compound	case	functional	remark	core-level Al 2p3/2 binding-energy shift (relative to the substrate's own line) [eV]
clean α-Al2O3(0001) surface	surface Al atom (bonded to 5 O; 1.6 Å below the adsorbate-free surface's top heavy atom) beside reacted WF6 (split into F4W (on Al and O) and 2 × F (on Al)), coverage 0.73 per nm²	PBEsol ΔSCF on r²SCAN+rVV10 geometries	its lab check passed, but had no case like this; other products may be lower	0.81